Calculated properties

Ag₂CdGeS₄ (Pna2₁, orthorhombic), Mn-for-Ge substitution (MnGe) by r2SCAN, against HSE06's band edges -> defect's donor level, below the conduction-band bottom 1.38 eV, defect's acceptor level, above the valence-band top 1.05 eV, defect's deepest level, from the nearer band edge 0.96 eV
3C-SiC (F-43m), (110) surface by r2SCAN+rVV10 -> semilocal electron affinity 4.56 eV, semilocal ionisation energy 6.23 eV; vs lab value: SiC (3C, F-43m): electron affinity = 3.8 eV; SiC (cubic, F-43m): ionisation energy = 7 eV (photoemission threshold)
KGe3As3 (Pnma) by DD-r2SCANH with spin-orbit coupling -> excess of the least direct gap over the band gap by DD-r2SCANH 0.04 eV
BaFeF4 (Cmc21) by r2SCAN+U -> net magnetic moment 0.00 μB/atom
(112̄6) Dy₃Mn₂Co₇ surface (R3̄m, rhombohedral) by r²SCAN -> surface energy 1.74 J/m2
As2O3 (P21), interstitial Cl by r2SCAN+rVV10, against HSE06's band edges -> defect's acceptor level, above the valence-band top 1.64 eV, defect's deepest level, from the nearer band edge 1.64 eV
Ag₁₆BiMg₈Ga₇F₅₆ (C2/m, monoclinic) by HSE -> computed band gap with spin-orbit coupling 3.83 eV
AlB2-type TiB2 (P6/mmm), (10-11) surface by the study of adsorption in HSE06+D4 (starting from r2SCAN's structures) -> adsorption energy of CO by HSE06+D4 -1.61 eV
Th₃RuTe₂ (C2/m, monoclinic) by r²SCAN -> net magnetic moment 0.00 μB/atom
Li3Ga2 (R-3m) by r2SCAN+rVV10 -> shear modulus 40 GPa, Young's modulus 92 GPa
(110) cubic SrTiO₃ surface by r2SCAN+rVV10 -> surface energy 1.45 J/m2
Zn(N₃)₂ (P2₁/c, monoclinic) by r2SCAN+rVV10 -> bulk modulus 29 GPa
Ti₆IrGa (Pm3̄, cubic) by r²SCAN -> net magnetic moment 0.46 μB/atom
Nb2InC MAX phase (P63/mmc), (10-10) surface by the study of adsorption in HSE06 (starting from r2SCAN's structures) -> adsorption energy of O by HSE06 -1.193 eV
olivine-type Ca₂SiSe₄ by r2SCANh -> net magnetic moment 0.00 μB/atom
(010) Ba₄InI₃ surface (P2/c, monoclinic) by r2SCAN+rVV10 -> work function 2.03 eV
ordered Ta₀.₅Nb₀.₅O₂ (C2/m, monoclinic), Cl interstitial (Clᵢ) by the study of a defect in HSE06 (with r2SCAN's lattice and size correction) -> defect's acceptor level by HSE06, above the valence-band top 0.41 eV, defect's deepest level by HSE06, from the nearer band edge 0.41 eV
(104) PrCu₂Ge₂ surface (I4/mmm, tetragonal) by r²SCAN -> surface energy 1.17 J/m2
SnGe₂O₆ (C2/c, monoclinic) by evGW0 from r2SCAN -> least direct gap by evGW0 5.63 eV
La2Ti2SiO9 (C2/m) by HSE -> computed least direct gap 4.27 eV
K₂Cu₂SnTe₄ (Fmm2, orthorhombic) by r²SCAN -> electronic permittivity by r2SCAN 10.58
(100) pyrite-type SnN₂ surface by r²SCAN -> surface energy 1.65 J/m2
AlSb (F-43m), (110) surface by the study of adsorption in HSE06 (starting from r2SCAN+rVV10's structures) -> adsorption energy of CO by HSE06 -0.53 eV
Nd₂Pd₂₁As₆ (Fm3̄m, cubic) by r²SCAN -> formation energy -0.54 eV/atom
PtSbSe (P2₁3, cubic) by r2SCAN+rVV10 -> net magnetic moment 0.00 μB/atom
Ti2GeO6 (Ibam), (130) surface by r2SCAN+rVV10 -> surface energy 0.93 J/m2
Sc₆CN₂ (C2/m, monoclinic), B interstitial (Bᵢ) by r²SCAN -> binding energy of one added B atom 0.43 eV, volume that one added B atom takes up 6.3 Å³, change of the cell's net moment with one B atom added 0.00 μB
ZrRh3B (Pm-3m), (110) surface by r²SCAN -> work function 4.02 eV
CaCu₆O₈ (Fm3̄m, cubic) by HSE (remark: the magnetic order is undecided) -> net magnetic moment 0.13 μB/atom
(130) Sc₄TeS₂ surface (Cmcm, orthorhombic) by GGA-PBEsol -> work function 3.15 eV
BiSbOS2 (P4/nmm) by r2SCAN+D4 (remark: with spin-orbit coupling) -> energy above competing phases 60 meV/atom
Sc2HfO5 (Cmcm) by r²SCAN -> formation energy -3.82 eV/atom